DFT results

crystal & space group & system & method & remark & result \\
\hline
Nb4Ir & I4/m, No. 87 & - & DFT (PBEsol) & - & volume 17 Å³ per atom \\
RuPd2NiGe2 & P-4m2, No. 115 & - & DFT (LDA) & doubtful: it includes the strain energy of another functional's geometry & formation energy -0.3 eV per atom \\
Rb3At2IBr3Cl3 & Cm, No. 8 & - & DFT (r2SCAN) & doubtful & hole mass (harmonic mean over directions) 1.296 m_e \\
Al2InSe2S2 & Cm & - & DFT (r2SCAN) & - & volume 21 Å³ per atom \\
TaNb2Mo3 & P4/mmm, No. 123 & - & vdW-DF3-opt2 & - & volume 17 Å³ per atom \\
VHf2NbC4 & Pmmm & - & DFT (PBEsol) & - & bulk modulus 275 GPa \\
LaCu2HgSi & I4mm, No. 107 & - & PET-OMat-S (machine-learned potential) & - & elastic constant C44 8.60 GPa; Poisson's ratio (Hill average) 0.404; longitudinal speed of sound in a polycrystal 3.607 km/s; transverse speed of sound in a polycrystal 1.447 km/s; elastic Debye temperature 181.4 K \\
Zn4Te3Se & Cm, No. 8 & - & MACE-MPA-0 (machine-learned potential) & - & Poisson's ratio (Hill average) 0.238; longitudinal speed of sound in a polycrystal 2.317 km/s; transverse speed of sound in a polycrystal 1.359 km/s; elastic Debye temperature 140.7 K \\
In5GaAs3PSb2 & P1, No. 1 & -1.2% biaxial strain in the (010) plane & DFT (r2SCAN) & doubtful: the gap is so narrow that the bands may be crossed or inverted & computed band gap 0.1 eV \\
AcCuTeO6 & P312, No. 149 & - & SevenNet-l3i5+D3(BJ) (machine-learned potential) & - & lowest optical phonon at the zone centre (negative if imaginary) 92.74 cm⁻¹ \\
Ta2W4Mo & R-3m, No. 166 & - & DFT (r2SCAN) & - & lattice constant a 4.507 Å; lattice constant c 19.53 Å; density 17.30 g/cm³; mean distance to the nearest neighbour 2.730 Å \\
LiLa2FeO6 & R-3, No. 148 & - & hybrid DFT (HSE06) & not the ground state & volume 11 Å³ per atom \\